DFT results

When AsBiSe₂Te (R3m) (on the lattice of BiSbSe2Te) is calculated with LDA, the lowest optical phonon frequency at Γ (imaginary shown as negative) is 31.08 1/cm.